DFT results

Crystal	Case	Theory	Remark	²H quadrupole coupling constant C_Q [MHz]	EFG asymmetry parameter η
amorphous In-Ga-Zn oxide (In:Ga:Zn = 1:4:1)	H atom (of a hydroxyl; nearest O at 0.981 and 1.80 Å; its O has Ga at 2.00 Å (which has 5 O), Zn at 2.00 Å (4 O), Zn at 2.12 Å (4 O)) at interstitial H (charge -1; as a hydroxyl; nearest metals Zn at 2.4 Å, Ga at 2.5 Å, Zn at 2.6 Å, Ga at 2.6 Å and In at 3.1 Å)	r2SCAN meta-GGA	such values missed their lab check, which had only other elements; a learned potential made the glass; metals trap two of the electrons, and in HSE06 such forms are almost never as stable as charge +1; includes a lasting rearrangement of the glass	0.237	0.01
amorphous InZnO_x (In/Zn = 1/2)	H atom (neighbours Zn at 1.67 Å (which has 3 O), In at 2.04 Å (5 O); nearest O at 2.61 and 2.73 Å) at an O vacancy holding one H (charge -1; as H on metal; the missing O was bonded to 3 In and 1 Zn; nearest metals In at 2.2 Å, In at 2.2 Å, Zn at 2.3 Å, In at 2.3 Å and In at 3.1 Å)	LAK on r2SCAN geometries	such values missed their lab check, which had only other elements; a learned potential made the glass; it may ionize in a larger cell; metals trap two of the electrons, and in HSE06 such forms are almost never as stable as charge +1	0.062	0.17
amorphous In-Ga-Zn-O (In:Ga:Zn = 10:1:1)	H atom (of a hydroxyl; nearest O at 0.969 and 2.59 Å; its O has Zn at 2.09 Å (which has 5 O), In at 2.20 Å (6 O), In at 2.29 Å (5 O)) at interstitial H (charge -1; as a hydroxyl; nearest metals Zn at 2.5 Å, In at 2.6 Å, In at 2.8 Å, In at 2.9 Å and In at 3.3 Å)	r2SCAN meta-GGA	such values missed their lab check, which had only other elements; a learned potential made the glass; it may ionize in a larger cell; metals trap two of the electrons, and in HSE06 such forms are almost never as stable as charge +1	0.291	0.03
amorphous InZnO_x (In/Zn = 1/3)	H atom (neighbours Zn at 1.62 Å (which has 3 O), Zn at 1.66 Å (3 O), Zn at 2.02 Å (4 O); nearest O at 2.37 and 2.42 Å) at interstitial H (charge -1; as H on metal; nearest metals Zn at 1.6 Å, Zn at 1.7 Å, Zn at 2.0 Å, Zn at 2.6 Å and Zn at 3.4 Å)	HSE06 on r2SCAN geometries	such values missed their lab check, which had only other elements; a learned potential made the glass; usually not the lowest form at this charge; the sign means little, as η is near 1	0.060	0.96